Simulation summary

crystal, system, functional, remark, adsorption energy (negative if bound) [eV]
FNO adsorbed on α-cristobalite SiO2(101) with 4.9 single silanols per nm², "coverage 0.61 per nm², intact", ωB97M-V//r2SCAN+rVV10, the same calculation in r2SCAN+rVV10 missed its lab check, -0.47